Computed values

TiSi2 thermal ALD using TiI4 first, SiHCl3 second and H2 third, on the Si/Ti-terminated C54-TiSi2(131) substrate (a < b < c) (doses: 10 Pa for 2 s then 100 Pa for 10 s then 100 Pa for 10 s, with 5 s purges) was studied in a mean-field microkinetic model on RPBE//rev-vdW-DF2 (worse than guessing on published processes) (remark: this model missed its lab check; some by-products' volatility is assumed; no growth of TiSi2; that may be false, as this functional puts deposition too far uphill), where its net Si atom uptake per ALD cycle at 100 °C equals 0.00 atoms/nm² and its net Ti atom uptake per ALD cycle at 100 °C equals 0.00 atoms/nm².